DFT results

Q³ α-cristobalite SiO2(101) surface (4.9 SiOH nm⁻²), band of the skeletal bend at N bonded to two C and Hf (mixed with the skeletal bend at Hf bonded to three N and two O; bend of OH bonded to Hf and Si; the 3rd highest in wavenumber of 3 such; one mode per cell) at the reacting site after the step O-H* + Hf(NEt2)4 → O-Hf(NEt2)3* + HNEt2, 1.6 nm² cell by r²SCAN+rVV10 (remark: such values missed their lab check in r2SCAN+rVV10; the product may have lower forms) → band position (harmonic approximation) 401 cm⁻¹